First-principles data

r2SCAN predicts that MnFe2Al (I4/mmm, #139) (P = 12 GPa) has a highest spin moment of any atom of 2.449 Bohr magnetons.